First-principles data

With r²SCAN, we obtain for Si3Ge (P-4m2) with a substitutional Sb concentration of 2.5×10²⁰/cm³ (0.694% of Si lattice sites) (ordered alloy, periodic array of neutral dopants, site beside 2 Si and 2 Ge, at the undoped r2SCAN lattice, site symmetry mm2, no spin-orbit coupling) (remark: not checked against measurements; another form is close in energy, and other methods may prefer it) a penetration of the Fermi level into the rigid conduction band of the undoped host filled with as many electrons of 0.253 eV and a DOS(EF) of the pristine host under equivalent rigid-band electron doping of 2.5e+21 per eV per cm³.

With B3LYP-D4/C-PCM, we obtain for the aqueous cleavage of the Si-N bond of Si(NH2)2-NH in the ring Si(NH2)2NH(SiH2NH) (a cluster model of silicon nitride) by HF (3 further explicit waters, etchant at 1 mol/L, associative path) (remark: this method missed its lab check; probably overstates the barrier, as another protonated group would leave first; ωB97M-V's Si-N barriers are far below those from measured etch rates) a free energy rise between the two structures that determine the ωB97M-V barrier (25 °C) of 11.4 kJ mol⁻¹.

Calculations on the reaction Ru(Me-amd)2* → Ru(Me-amd)* + Me-amd* on Ru/Si-terminated CsCl-type RuSi(110) (Me-amd: N,N'-dimethylacetamidinate) with rev-vdW-DF2 (remark: the barrier may be far too high, as the path may not begin at the reactant's lowest pose) yield a dTS(Ru-N), breaking bond of 2.91 Å, a transition-state imaginary-mode wavenumber with immobile slab atoms, sign dropped of 92 cm⁻¹, a net adsorbate charge at the transition state from Bader analysis of -0.71 e and a ZPVE correction to the forward barrier height of -0.05 eV.

Calculations on gaseous RuOCl⁺ (cation of: chlorooxoruthenium) with ωB97M-V//ωB97X-D3(BJ) yield a spin multiplicity of the ground state of 1.

Calculations on the reaction MoO2Cl2 → MoO2Cl* + Cl* at a full inhibitor layer of aniline (bound by aniline → C6H6N* + ½ H2; 1.9 per nm²) on bare Ru(0001) (1.57 nm² cell, gas at 10 Pa) with transition-state theory on rev-vdW-DF2//r²SCAN+rVV10 (remark: not checked against measurements; an upper limit; with estimated vibrations) yield a log10 of the net turnover frequency in s⁻¹ at 250 °C, neglecting competing reactions of 4.2, a log10 of the net turnover frequency in s⁻¹ at 400 °C, neglecting competing reactions of 4.2 and a log10 of the net turnover frequency in s⁻¹ at 550 °C, neglecting competing reactions of 4.1.

With r²SCAN-D4/SMD//B3LYP-D4 with 12 explicit outer waters, we obtain for [Ga(H2O)6]^3+ + CHO2^- <=> [Ga(CHO2)(H2O)5]^2+ + H2O (aqueous) (ligand, in any protonation state: formate) (remark: the same calculation in ωB97M-V/SMD missed its lab check; the method's mean absolute error on like measurements is 1.9 log units) a log10 of the complex formation constant at 25 °C of 2.6.

With CCSD(T)//ωB97X-D3(BJ), we obtain for the gas-phase dissociative ionization e⁻ + SiH3(Me-amd) → SiH3⁺ + Me-amd + 2 e⁻ (Me-amd: N,N'-dimethylacetamidinato) (remark: not checked against measurements) a thermochemical onset at 0 K of 12.03 eV.

With HISS, we obtain for interstitial H near the interface of amorphous Al2O3 on amorphous SiO2 (2.5 Å into the amorphous Al2O3 from interface 2, bonded to 1 O at charge +1, bonded to 2 Al at charge -1, Fermi level at the VBM of amorphous Al2O3, against H2 molecules) (remark: one site in one model; not checked against measurements) a formation energy (q = 0) of 2.60 eV and a formation energy (q = -1) of 5.26 eV.